First-principles data

We ran r²SCAN on an O substitutional on C (OC) in rhombohedral nickel carbide (1/8 substitution) and found that its lattice constant a is 4.564 Å, its lattice constant c is 12.82 Å, its mean distance from the doped site to its 6 nearest neighbours is 1.925 Å and its change in volume per atom is 0.610 %.

When a B substitutional on C (BC) in rhombohedral magnesium hafnium carbide MgHf₂C [R3m] (1/7 substitution) is calculated with HISS, the density of states within about 0.4 eV of the Fermi level is 0.467 states/eV per atom.

When a Cl substitutional on O (ClO) in trigonal strontium ruthenium oxide SrRu₂O₆ [P3̄1m] (1/18 substitution) is calculated with r²SCAN, the net spin moment of the cell is 5 μB.

When Na2GaF5 [C2/m] is calculated with AK13, the theoretical band gap is 8.04 eV.

We ran DD-RSH-CAM on cubic HfAuAl intermetallic [F4̄3m] and found that its theoretical widest gap near the Fermi level is 0.738 eV and its theoretical gap between filled and empty levels is 0.738 eV.

We ran GAM on tetragonal La₂Au₃AgAl₄ intermetallic [P4̄m2] and found that its volume is 21.2 Å³ per atom.

We ran r²SCAN on trigonal Hf₃RhCu₂Al₃ intermetallic [P31m] and found that its density of states within about 0.4 eV of the Fermi level is 0.567 states/eV per atom.

When the (110) face of orthorhombic Pd₅Sn intermetallic [Cmme] (film 9.1 angstroms in thickness) is calculated with WC, the density of states within about 0.2 eV of the Fermi level is 0.801 states/eV per atom.

When neutral Hf on the Zr site (HfZr) (site 2 of 3) in orthorhombic HfZr₃ intermetallic [Pmm2] (cell size N_atoms = 32) is calculated with HSE, the density of states within about 0.4 eV of the Fermi level is 0.678 states/eV per atom.

We ran r²SCAN+SOC on tetragonal barium zinc nitride Ba₄Zn₄N [I4/mmm] and found that its density of states within about 0.4 eV of the Fermi level is 0.692 states/eV per atom.

When the (110) surface of Ru3Pt5 [P4/mmm] (5.8 Å film) is calculated with GGA-PBEsol, the work function is 5.38 eV.

We ran LDA on trigonal Mg₃ScZn₈ intermetallic [P3m1] and found that its density of states within about 0.4 eV of the Fermi level is 0.359 states/eV per atom.